Simulation summary

compound & symmetry & functional & result \\
\hline
wurtzite AlAs & - & DFT-r2SCAN & square root of the per-axis mean-square displacement (MSD) of Al at 298 K 0.090 Å; square root of the per-axis mean-square displacement (MSD) of As at 298 K 0.084 Å \\
monoclinic NbTe2 & - & r²SCAN+rVV10 & square root of the per-axis mean-square displacement (MSD) of Nb at 298 K 0.093 Å; square root of the per-axis mean-square displacement (MSD) of Te at 298 K 0.093 Å \\
Ba2FeInO5 & Imma & r²SCAN+U & square root of the per-axis mean-square displacement (MSD) of Ba at 298 K 0.086 Å; square root of the per-axis mean-square displacement (MSD) of Fe at 298 K 0.070 Å; square root of the per-axis mean-square displacement (MSD) of In at 298 K 0.069 Å; square root of the per-axis mean-square displacement (MSD) of O at 298 K 0.106 Å \\
RbTbCdTe3 & Cmcm & r²SCAN+rVV10 & square root of the per-axis mean-square displacement (MSD) of Rb at 298 K 0.170 Å; square root of the per-axis mean-square displacement (MSD) of Tb at 298 K 0.117 Å; square root of the per-axis mean-square displacement (MSD) of Cd at 298 K 0.133 Å; square root of the per-axis mean-square displacement (MSD) of Te at 298 K 0.119 Å \\
KNaNbOF5 & Pna21 & DFT-r2SCAN & square root of the per-axis mean-square displacement (MSD) of K at 298 K 0.142 Å; square root of the per-axis mean-square displacement (MSD) of Na at 298 K 0.127 Å; square root of the per-axis mean-square displacement (MSD) of Nb at 298 K 0.108 Å; square root of the per-axis mean-square displacement (MSD) of O at 298 K 0.150 Å; square root of the per-axis mean-square displacement (MSD) of F at 298 K 0.148 Å \\
Ca2ZnHfS5 & Cmc21 & DFT-r2SCAN & square root of the per-axis mean-square displacement (MSD) of Ca at 298 K 0.116 Å; square root of the per-axis mean-square displacement (MSD) of Zn at 298 K 0.118 Å; square root of the per-axis mean-square displacement (MSD) of Hf at 298 K 0.091 Å; square root of the per-axis mean-square displacement (MSD) of S at 298 K 0.094 Å \\
olivine-type LiInGeO4 & - & DFT-r2SCAN & square root of the per-axis mean-square displacement (MSD) of Li at 298 K 0.145 Å; square root of the per-axis mean-square displacement (MSD) of In at 298 K 0.067 Å; square root of the per-axis mean-square displacement (MSD) of Ge at 298 K 0.067 Å; square root of the per-axis mean-square displacement (MSD) of O at 298 K 0.086 Å \\
garnet-type Sr3In2Ge3O12 & - & DFT-r2SCAN & square root of the per-axis mean-square displacement (MSD) of Sr at 298 K 0.076 Å; square root of the per-axis mean-square displacement (MSD) of In at 298 K 0.066 Å; square root of the per-axis mean-square displacement (MSD) of Ge at 298 K 0.062 Å; square root of the per-axis mean-square displacement (MSD) of O at 298 K 0.079 Å \\
CdPdF6 & R-3 & DFT-r2SCAN & square root of the per-axis mean-square displacement (MSD) of Cd at 298 K 0.124 Å; square root of the per-axis mean-square displacement (MSD) of Pd at 298 K 0.106 Å; square root of the per-axis mean-square displacement (MSD) of F at 298 K 0.147 Å \\
SrCr2O4 & Pmmn & r²SCAN+U & square root of the per-axis mean-square displacement (MSD) of Sr at 298 K 0.078 Å; square root of the per-axis mean-square displacement (MSD) of Cr at 298 K 0.058 Å; square root of the per-axis mean-square displacement (MSD) of O at 298 K 0.070 Å \\
Zr9Mo4O3 & P63/mmc & DFT-r2SCAN & square root of the per-axis mean-square displacement (MSD) of Zr at 298 K 0.067 Å; square root of the per-axis mean-square displacement (MSD) of Mo at 298 K 0.062 Å; square root of the per-axis mean-square displacement (MSD) of O at 298 K 0.072 Å \\
LaZn5 & P6/mmm & DFT-r2SCAN & square root of the per-axis mean-square displacement (MSD) of La at 298 K 0.089 Å; square root of the per-axis mean-square displacement (MSD) of Zn at 298 K 0.102 Å \\
Rb2BeF4 & Pnma & DFT-r2SCAN & square root of the per-axis mean-square displacement (MSD) of Rb at 298 K 0.133 Å; square root of the per-axis mean-square displacement (MSD) of Be at 298 K 0.115 Å; square root of the per-axis mean-square displacement (MSD) of F at 298 K 0.150 Å \\
Li2Cu2TeO6 & C2/m & DFT-r2SCAN & square root of the per-axis mean-square displacement (MSD) of Li at 298 K 0.136 Å; square root of the per-axis mean-square displacement (MSD) of Cu at 298 K 0.087 Å; square root of the per-axis mean-square displacement (MSD) of Te at 298 K 0.062 Å; square root of the per-axis mean-square displacement (MSD) of O at 298 K 0.084 Å \\
Ag2CdSiS4 & I-42m & DFT-r2SCAN & square root of the per-axis mean-square displacement (MSD) of Ag at 298 K 0.189 Å; square root of the per-axis mean-square displacement (MSD) of Cd at 298 K 0.140 Å; square root of the per-axis mean-square displacement (MSD) of Si at 298 K 0.100 Å; square root of the per-axis mean-square displacement (MSD) of S at 298 K 0.125 Å \\
MnPdGe & P-62m & DFT-r2SCAN & square root of the per-axis mean-square displacement (MSD) of Mn at 298 K 0.102 Å; square root of the per-axis mean-square displacement (MSD) of Pd at 298 K 0.111 Å; square root of the per-axis mean-square displacement (MSD) of Ge at 298 K 0.100 Å \\